Calculated properties

Calculations on Al(CH3)2Cl adsorbed on Al/Ni-terminated NiAl(110) precovered with 1.2 iPr-amd per nm² (1.64 nm² cell, iPr-amd: N,N'-diisopropylacetamidinate) with RPBE//rev-vdW-DF2 (remark: the same calculation in rev-vdW-DF2 missed its lab check on clean surfaces) yield an adsorption energy (negative if bound) of 0.98 eV.
Calculations on N* on a-Ta$_2$O$_5$, OH density 4.7 nm⁻² (θ = 0.79 nm⁻²) with r2SCAN+rVV10 (remark: one small patch, and a learned potential made the glass; the surface is metastable, as it has a lower form; a bond of the surface opens) yield a deformation energy of the surface of 3.44 eV, an interaction energy of the deformed adsorbate and surface of -4.96 eV, a nonlocal dispersion term of the adsorption energy of -0.11 eV, a zero-point energy change on adsorption of 0.12 eV and a highest harmonic wavenumber of the adsorbate of 1258 cm-1.